Calculated properties

r²SCAN gives CoFe4Nd (space group #187) a mass density of 7.73 g cm⁻³, a signed distance to the hull of all other phases (positive above) of 110 meV atom⁻¹ and a DOS at E<sub>F</sub> of 0.61 per eV per atom.
HSE06 gives CeHf<sub>7</sub>O<sub>16</sub> (space group No. 1) a theoretical band gap of 3.9 eV.
r²SCAN predicts that the (201) surface of Hf3Al2 (space group P42/mnm) has a surface energy γ of 2.1 J/m².
HSE06 gives RbTl<sub>3</sub>(TeO<sub>3</sub>)<sub>2</sub> (space group No. 150) a total magnetic moment per atom of 0.0 μB/atom.